1. amorphous InGaZnO4 with a low mass density of 5.24 g cm⁻³, O atom (neighbours Ga at 1.86 Å (which has 4 O), Ga at 1.86 Å (4 O), In at 2.11 Å (5 O)), no defects, quench #1, broadening = 1 eV, energy calibrated to expt. ZnO peak: r²SCAN with a full core hole (remark: not checked against measurements; a learned potential made the glass) peak cross-section of the O K-edge absorption (1st of 2 peaks) 0.91 Mb, peak cross-section of the O K-edge absorption (2nd of 2 peaks) 1.17 Mb